According to DFT-r2SCAN, tetragonal Tb<sub>2</sub>Pt<sub>2</sub>Pb (P4/mbm) has a shear modulus of 38 GPa and an E-modulus of 102 GPa.

According to DFT-PBEsol, rhombohedral YNiAl<sub>4</sub>Ge<sub>2</sub> (R-3m) has a shear modulus of 59 GPa and an E-modulus of 146 GPa.

According to DFT-r2SCAN, monoclinic MgAu<sub>2</sub>F<sub>8</sub> (P2<sub>1</sub>/c) has a shear modulus of 17 GPa and an E-modulus of 40 GPa.

At the DFT-r2SCAN level, monoclinic dibarium trisilicate (Ba<sub>2</sub>Si<sub>3</sub>O<sub>8</sub>) (P2<sub>1</sub>) shows a shear modulus of 35 GPa and an E-modulus of 88 GPa.

According to DFT-r2SCAN, tetragonal Mn<sub>4</sub>Ni<sub>15</sub>Pd (P4/mmm) has a shear modulus of 96 GPa and an E-modulus of 248 GPa.

According to DFT-r2SCAN, orthorhombic Y<sub>16</sub>CoSi<sub>31</sub> (Fmm2) has a shear modulus of 34 GPa and an E-modulus of 91 GPa.

According to DFT-r2SCAN, okayamalite (Ca<sub>2</sub>SiB<sub>2</sub>O<sub>7</sub>) has a shear modulus of 94 GPa and an E-modulus of 235 GPa.

At the DFT-r2SCAN level, monoclinic Pd<sub>2</sub>GaSb (P2<sub>1</sub>/c) shows a shear modulus of 37 GPa and an E-modulus of 100 GPa.

At the DFT-r2SCAN level, In2TeS4 (P42/mcm) shows a shear modulus of 11 GPa and an E-modulus of 30 GPa.

According to DFT-r2SCAN, tetragonal WBe<sub>12</sub> (I4/mmm) has a shear modulus of 170 GPa and an E-modulus of 369 GPa.

According to DFT-r2SCAN, L21-Ni<sub>2</sub>TiAl has a shear modulus of 71 GPa and an E-modulus of 189 GPa. In experiments on Ni2TiAl (phase not stated), the Young's modulus is 262.3 GPa (reaction phase in brazed joint, nanoindentation).

At the DFT-r2SCAN level, trigonal Ca<sub>7</sub>GaRu<sub>16</sub>O<sub>48</sub> (P-31m) shows a shear modulus of 50 GPa and an E-modulus of 130 GPa.